Crystal & Space group & Method & Reflectance at 450 nm [%] & Reflectance at 550 nm [%] & Reflectance at 633 nm [%] & Reflectance at 650 nm [%] \\
\hline
La2Pt4GaSb3 & P-4m2, #115 & r²SCAN & 43 & 45 & 48 & 48 \\